r²SCAN+rVV10 run on initially clean GaN(10-10) after adsorption of 6.1 Cl atoms per nm², 0.99 nm² supercell (remark: a rebuilt layer, which a real surface needn't reach) finished: highest occupied level of the slab's upper half (relative to vacuum) = -6.55 eV, lowest unoccupied level of the slab's upper half (relative to vacuum) = -4.99 eV
PBEsol on HSE06 geometries run on commensurately grown Si0.5Ge0.5 on the (001) surface of silicon, Si vacancy (charge -2; 7.7 Å into the Si0.5Ge0.5 from the interface; nearest its centre are Ge at 1.8 Å, Si at 1.9 Å and Ge at 2.0 Å) in a stack (remark: atoms' shifts narrowly missed their lab check; one small model of the interface; not converged with the cell's size) finished: initial-state Ge 2p binding-energy shift caused by the defect (one atom 3.7 Å from the defect's centre, the lower in value of 2 sorts there) = -0.43 eV, initial-state Ge 2p binding-energy shift caused by the defect (one atom 3.7 Å from the defect's centre, the higher in value of 2 sorts there) = -0.37 eV, initial-state Si 2p binding-energy shift caused by the defect (one atom 3.7 Å from the defect's centre) = -0.30 eV, initial-state Ge 2p binding-energy shift caused by the defect (one atom 3.8 Å from the defect's centre) = -0.44 eV, initial-state Si 2p binding-energy shift caused by the defect (mean over 3 atoms 3.9 Å from the defect's centre, the lower in value of 2 sorts there) = -0.52 eV, initial-state Si 2p binding-energy shift caused by the defect (mean over 2 atoms 3.9 Å from the defect's centre, the higher in value of 2 sorts there) = -0.45 eV
ωB97M-V/SMD//B3LYP-D4 run on third transition state in the aqueous cleavage of the Si-O bond of Si(OH)3-OSO2OH (a cluster model of SiO2 in sulfuric acid) by HO2⁻ (keeping its O-O bond), 3 further explicit waters, etchant at 1 mol/L, associative path; at this point: Si-O breaks finished: Si-O Wiberg bond order (bond to the leaving group) = 0.23, intrinsic atomic orbital charge on the central Si = 1.89 e, intrinsic atomic orbital charge on the leaving O = -1.01 e
DD-RSH-CAM run on In3AlAs4 (space group P-43m), Bi on Al's site, an ordered alloy finished: emission width at 300 K (hole capture at charge 0) = 0.19 eV
HSE06 ΔSCF on r²SCAN geometries run on B3 aluminum arsenide, Al_As defect, charge +4, atom: As with 5 Al at 2.47 to 2.64 Å, 2.6 Å from the defect (remark: such values missed their lab check; one k-point can split like atoms by about 0.3 eV) finished: core-level As 3d binding-energy shift (relative to the perfect crystal) = 1.64 eV
r²SCAN with semicore states run on a-Ga-Zn-O (cation ratio Ga:Zn = 2:1), Zn atom (bonded to 4 O at 1.93 to 2.09 Å), melt-quench model no. 5, without defects (remark: such values missed their lab check; a learned potential made the glass) finished: quadrupole coupling C_Q of ⁶⁷Zn = 25.2 MHz
HSE06 on r²SCAN geometries run on amorphous indium gallium zinc oxide with an atomic ratio of In:Ga:Zn = 1:4:1, Ga atom (bonded to 4 O; 3.21 Å from the defect) at an O vacancy (charge +2; the missing O was bonded to 3 Ga; nearest metals Ga at 1.6 Å, Ga at 2.3 Å, Ga at 3.0 Å, Ga at 3.2 Å and Ga at 3.3 Å) (remark: such values missed their lab check; a learned potential made the glass; includes a lasting rearrangement of the glass) finished: quadrupole coupling C_Q of ⁷¹Ga = 13.6 MHz
hybrid DFT (HSE06) run on diamond cubic silicon (space group Fd-3m, no. 227), (Te_Si + Ga_Si) complex, charge 0, spin 1/2, about C3v symmetry, nucleus: Si with 4 Si at 2.35 to 2.36 Å, 3.65 Å from the atom with the most spin, mean of 6 alike (remark: the cell is far too small for this state; sensitive to the k-mesh; the isotropic part lacks core polarization) finished: isotropic ²⁹Si hyperfine coupling a = -10.3 MHz, axial ²⁹Si hyperfine coupling b (A∥ = a + 2b) = -0.47 MHz
RPBE//rev-vdW-DF2 run on SiH2I adsorbed on Ni-terminated δ-Ni2Si(100) (axes b < a < c) precovered with 5.7 I per nm², 1.05 nm² cell (remark: the same calculation in rev-vdW-DF2 missed its lab check on clean surfaces; an adsorbed state may be short-lived; a pose with a barely broken bond is lower) finished: change in adsorption energy from the clean surface (positive if weaker) = 2.26 eV
r²SCAN+rVV10 run on bare AlN(10-10) surface, I atom (bonded to Si) of intact adsorbed SiH2I2, coverage = 1.08/nm2 (remark: at best metastable, as a reacted form is lower) finished: bond length I-Si = 2.49 Å, height above the adsorbate-free surface's top heavy atom = 3.1 Å
RPBE//rev-vdW-DF2 run on the reaction O3* → O2* + O* on Ru(10-15) precovered with 2.4 Me-amd per nm², 1.69 nm² cell, Me-amd: N,N'-dimethylacetamidinate (remark: no saddle, as the path falls straight to the products; a reactant or product has no intact minimum) finished: energy of the proposed path's top relative to the gas-phase reactant = -2.01 eV
PBE0-D3(BJ)//ωB97X-D3(BJ) run on gas-phase dissociative electron attachment e⁻ + V(OH)(OEt)3 → V(OEt)3⁻ + OH (remark: not checked against measurements) finished: thermochemical threshold energy at 0 K = 3.07 eV
DFT (PBEsol) run on α-cristobalite SiO2(101) with 4.9 NH2 per nm², band of the wag of NH2 bonded to Hf and Si (the higher in wavenumber of 2 such; one mode per cell) at the reacting site after the step N-H* + HfCl4 → N-HfCl3* + HCl, 1.6 nm² cell (remark: not checked against measurements; one of several forms of this termination; the product may have lower forms; rough, from few k-points) finished: infrared intensity (per cell, summed over both in-plane directions) = 240 km/mol
transition-state theory with Eckart tunneling on r²SCAN-D4//ωB97X-D3(BJ) run on Ni(dmap)2 + CH3 → Ni(CH3N(CH3)CHCH(CH3)O)(dmap) + CH4 in the gas phase, dmap: 1-dimethylamino-2-propoxide (remark: not checked against measurements) finished: log10 of the rate constant in cm³ molecule⁻¹ s⁻¹ (100 °C, high-pressure limit) = -16.0, log10 of the rate constant in cm³ molecule⁻¹ s⁻¹ (200 °C, high-pressure limit) = -15.5, log10 of the rate constant in cm³ molecule⁻¹ s⁻¹ (300 °C, high-pressure limit) = -15.1, log10 of the rate constant in cm³ molecule⁻¹ s⁻¹ (400 °C, high-pressure limit) = -14.7
HISS run on O-site vacancy in 5:1 In:Ta amorphous oxide (cation atomic ratio), mean over sites, E_F = E_CBM, vs. ½O2 (remark: a learned potential made the glass; not checked against measurements; single trapped electrons weren't searched, and may be lower in hybrids; some of its traps are shallow in r2SCAN, and may ionise in a larger cell; at some sites another trap is over 1 eV lower) finished: formation energy (charge 0) = 3.83 eV
r²SCAN+rVV10 run on clean Mo(110), band of the antisymmetric W-F stretch of F bonded to Mo and W (2 modes per cell) at the reacting site after the step WF5* → WF4* + F* (earlier: WF6 dissociates at its bond to F), 1.1 nm² surface cell (remark: such values missed their lab check in r2SCAN+rVV10; other bonds also changed, which the equation doesn't show; the product may have lower forms) finished: harmonic wavenumber of the band's lowest mode = 490 cm-1, harmonic wavenumber of the band's highest mode = 521 cm-1
r²SCAN ΔSCF run on zinc-blende gallium antimonide (space group F-43m, no. 216), V_Sb defect, charge -1, atom: Ga with 3 Sb at 2.71 to 2.96 Å and 1 Ga at 2.84 Å, 2.1 Å from the defect (remark: such values missed their lab check, which had only other elements; metastable, as the same atoms form a lower defect; one k-point can split like atoms by about 0.3 eV) finished: initial-state part of the Ga 2p shift (relative to the perfect crystal) = -0.20 eV
r²SCAN+rVV10 run on α-PbO2-type TiO2 with 2 Ga and 1 W both substituting for Ti per 16 formula units, lowest-energy configuration found, zero stress, space group P1 (remark: not checked against measurements; the α-PbO2-type cell's phonons weren't tested) finished: shortest lattice constant = 4.534 Å, middle lattice constant = 4.895 Å, longest lattice constant = 5.508 Å, volume per formula unit = 30.56 Å³, largest displacement from an ideal site = 0.12 Å
LAK ΔSCF on r²SCAN geometries run on amorphous Al2O3 between W(110) electrodes with 6.2 more O per nm², O atom (bonded to 4 Al at 1.83 to 2.09 Å; 4.0 Å from the defect's centre; 3.8 Å into the amorphous Al2O3 from the electrode's outer plane) at an O vacancy (3.8 Å into the amorphous Al2O3 from the electrode's outer plane) in a stack (remark: atoms' shifts narrowly missed their lab check; one small model of the interface; the stack has a lower, rebuilt form; includes a wider rearrangement of the stack; a lower structure may be missing; the oxide's binding energies are probably too high) finished: core-level O 1s binding energy (from the Fermi level, calibrated to one measured line) = 532.65 eV
PBEsol on HSE06 geometries run on HfO2 (hafnia) (space group Pca2_1, no. 29), (Sr_Hf + F_O) complex, charge 0, spin 1/2, on the O site with 3 Hf at a mean 2.10 Å, about C1 symmetry, nucleus: O with 3 Hf at 2.03 to 2.14 Å, 4.54 Å from the atom with the most spin (remark: this charge is never the stable one; the electron may be partly the host's own) finished: isotropic ¹⁷O hyperfine coupling a = -1.91 MHz, axial ¹⁷O hyperfine coupling b (A∥ = a + 2b) = -4.82 MHz, quadrupole coupling eQVzz/h of ¹⁷O = 1.15 MHz, net spin on the atom (in its Voronoi cell) = 0.030 electrons
RPBE run on F diffusion along the Σ11 (113)[1-10] symmetric tilt grain boundary in fcc Rh (remark: the same calculation in r2SCAN missed its lab check) finished: segregation energy from its most stable site in bulk Rh (negative if bound) = -0.73 eV
r²SCAN on r²SCAN+rVV10 geometries run on a free-standing (100) film of 6 cation layers cut from polar orthorhombic (Pca21) ZrO2, polar axis c, 1×2 cell, bare, doped with 1 Nb for Zr and 1 N for O per 51 Å² cell, dopants in the second cation layer (remark: not checked against measurements) finished: solution energy (taking up monoclinic NbON and giving off monoclinic ZrO2) = 0.334 eV per Nb, change on doping in the vacuum-level step (face near the dopants minus far face) = -0.15 eV
r²SCAN+rVV10 run on Al atom replacing Ni at the coincident-lattice interface between orthorhombic Pnma NiSi(010) and two graphene layers, 1.13 nm² per solute atom, 4:21 coincidence of surface unit cells, 12.6° in-plane rotation, strain in graphene of 2.4% and 1% (remark: the same calculation in r2SCAN missed its lab check; an idealized interface, with no sites tried inside the graphene) finished: Rice-Wang change in the work of separation per solute atom (negative if embrittling) (solute on the NiSi fracture surface) = -0.15 eV, change in the work of separation per area (solute on the NiSi fracture surface) = -0.02 J/m²
r²SCAN+rVV10 run on an antiparallel bilayer of GaSe-type AlSe on HfSe2 with its upper layer shifted 7/12 of the cell's long diagonal from AbC CbbC stacking, sites lettered from the bottom, anions in capitals, strained to a common lattice, AbC AccA is at 1/3 (remark: not checked against measurements) finished: energy relative to AbC AccA stacking = 16.61 meV per unit cell, interlayer spacing between the facing atomic planes = 3.359 Å, electrostatic potential step (vacuum above minus below) = 32.2 mV
DFT (r2SCAN) run on F on O's site in amorphous In-Ga-Zn oxide (In:Ga:Zn = 1:3:2), at an O site originally bonded to Ga at 1.87 Å, Ga at 1.87 Å, Ga at 1.88 Å (remark: a learned potential made the glass; not checked against measurements; one site in one model; one of its charges may have a lower form; in a larger cell the conduction band may take its electrons) finished: transition level below conduction band (+1/-1) = -0.88 eV
r²SCAN on HSE06 geometries run on ordered Hf0.5Zr0.5O2 (space group Pc, no. 7), (Y_Zr + Al_Hf) complex, polar orthorhombic phase, Hf and Zr in alternate (001) planes, charge -1, spin 1/2, about C1 symmetry, nucleus: Zr with 7 O at 2.00 to 2.31 Å, 3.2 Å from the atom with the most spin (remark: this charge is never the stable one; the isotropic part lacks core polarization; in a test radical the isotropic part was over 25% off the all-electron value) finished: axial ⁹¹Zr hyperfine coupling b (A∥ = a + 2b) = -0.12 MHz
DFT (r2SCAN) run on amorphous Ga-Zn oxide (Ga:Zn = 1:5), Zn atom (bonded to 4 O; 2.38 Å from the defect) at interstitial H (charge +1; as a hydroxyl; nearest metals Zn at 2.3 Å, Zn at 2.4 Å, Zn at 2.4 Å, Ga at 2.6 Å and Zn at 3.1 Å) (remark: not checked against measurements; a learned potential made the glass; includes a lasting rearrangement of the glass; without the cell's charged background, about 0.2 eV higher per unit of positive charge; with the core hole its sign may differ) finished: initial-state Zn 1s binding-energy shift (relative to its element's mean in the defect-free film) = -0.03 eV, initial-state Zn 1s binding-energy shift (relative to the same atom without the defect) = 0.19 eV
hybrid DFT (HSE06) run on monoclinic gallium(III) oxide, (Fe_Ga + Ca_Ga) complex, charge -1, spin 5/2, on the Ga site with 6 O at a mean 2.00 Å and the Ga site with 6 O at a mean 2.00 Å, about C1 symmetry, nucleus: O with 3 Ga at 1.85 to 2.11 Å and 1 Fe at 2.08 Å, 2.08 Å from the atom with the most spin finished: net p spin on the atom (in its PAW sphere) = 0.063 electrons
PBEsol ΔSCF on HSE06 geometries run on HfO2/SiO2 gate stack on Si0.75Ge0.25(001) biaxially strained to Si, Si atom (bonded to 1 H at 1.48 Å, 2 Si at 2.35 Å and 1 Ge at 2.39 Å; bonded to the added H; 1.5 Å into the Si0.75Ge0.25 from the Si0.75Ge0.25/SiO2 interface at the channel's upper face) at a Si vacancy with added 2 H (charge 0; 2.5 Å into the Si0.75Ge0.25 from the Si0.75Ge0.25/SiO2 interface at the channel's upper face) in a stack (remark: atoms' shifts narrowly missed their lab check; one small model of the interface; the alloy is an ordered stand-in; the frozen core made Si's shifts 12% too large in test molecules) finished: core-level Si 2p binding-energy shift (relative to the same atom without the defect) = -0.18 eV, initial-state part of the Si 2p shift (relative to the same atom without the defect) = -0.35 eV, final-state (screening) part of the Si 2p shift (relative to the same atom without the defect) = 0.17 eV
PBEsol (partly with r²SCAN force constants) + T-matrix and Boltzmann transport run on zinc-blende boron nitride, H_N defect, charge q = 0, with off-site relaxation of H, n_def = 1×10²⁰ cm⁻³ (remark: the same calculation in r2SCAN missed its lab check; from a small supercell, whose images affect the defect strongly; rough, as a distortion around the defect is nearly unstable) finished: mean phonon-defect scattering rate from the force-constant change alone (3 THz) = 2.7 ns⁻¹, mean phonon-defect scattering rate from the force-constant change alone (4 THz) = 38 ns⁻¹, mean phonon-defect scattering rate from the force-constant change alone (6 THz) = 49 ns⁻¹, mean phonon-defect scattering rate from the force-constant change alone (8 THz) = 33 ns⁻¹, mean phonon-defect scattering rate from the force-constant change alone (12 THz) = 190 ns⁻¹, mean phonon-defect scattering rate from the force-constant change alone (16 THz) = 140 ns⁻¹
r²SCAN+rVV10//rev-vdW-DF2 run on reaction Ti(CH3)CpCl2* → TiCpCl2* + CH3* on Al-terminated Al3Ti(110) (remark: the same calculation in rev-vdW-DF2 missed its lab check; may include the slab's own magnetism) finished: activation barrier from the adsorbed reactant = 0.61 eV
DFT (r2SCAN) run on Mo at an Al site of the [001] Σ5 (310) symmetric tilt grain boundary in θ-CuAl2, 0.91 nm² per solute atom (remark: not checked against measurements) finished: Rice-Wang change in the work of separation per solute atom (negative if embrittling) (solute left where the cleavage finds it) = 0.93 eV, change in the work of separation per area (solute left where the cleavage finds it) = 0.16 J/m², free-surface segregation energy from a substitutional site in bulk CuAl2 (negative if bound) (solute left where the cleavage finds it) = 0.37 eV